DFT results

Calculations on the gas-phase reaction BH2(nPr) → BH3 + propene with ωB97M(2)//PBE0-D3(BJ) (remark: not checked against measurements) yield a ΔH(298 K) of reaction of 130.1 kJ mol⁻¹. With DFT-r2SCAN, we obtain for an O atom (bonded to 4 Zn; 3.27 Å from the defect) at an O vacancy holding one H (charge +1; as H on metal; the missing O was bonded to 1 In, 1 Ga and 2 Zn; nearest metals Zn at 2.0 Å, Zn at 2.0 Å, In at 2.2 Å, Ga at 2.5 Å and Zn at 3.4 Å) in a-In–Ga–Zn–O with cation ratio In:Ga:Zn = 1:1:2 (remark: not checked against measurements; a learned potential made the glass; without the cell's charged background, about 0.2 eV higher per unit of positive charge; with the core hole its sign may differ) an initial-state oxygen 1s core-electron binding energy minus its mean value in the film without defects of 0.13 eV and an initial-state O 1s core-level binding energy shift relative to the same atom in the defect-free structure of 0.09 eV. With PBEsol on r2SCAN+rVV10 geometries, we obtain for an unsupported (011) nanosheet comprising 8 cationic layers of orthorhombic Pca21-HfO2 (polarization along c, 1 NH2⁻ adsorbed on the positive surface and 1 H⁺ on the negative surface per 37 Å² cell) (remark: not checked against measurements) a surface energy (mean of both faces, relative to the crystal and free NH3 at 0 K) of 1.28 J m-2, an energy measured from the monoclinic (P21/c) bulk and a reservoir of free NH3 at 0 K of 431.0 meV per cation and a polymorph energy of the bulk from which the slab was cut, measured from the monoclinic (P21/c) bulk of 60.0 meV per cation. Calculations on an O atom (bonded to 3 Hf at 2.06 to 2.15 Å; 3.7 Å from the defect's centre; 2.6 Å into the amorphous HfO2 from the interface) at an O vacancy (charge 0; 4.2 Å into the amorphous HfO2 from the interface) in a stack of HfO2 on Si(001) with PBEsol ΔSCF on HSE06 geometries (remark: atoms' shifts narrowly missed their lab check; one small model of the interface) yield an O 1s core-level shift relative to the same atom in the defect-free structure of -0.08 eV, an initial-state component of the O 1s CLS vs. the same atom in the defect-free cell of 0.01 eV and a screening part of the defect-induced O 1s core-level shift (same atom, with vs. without the defect) of -0.09 eV.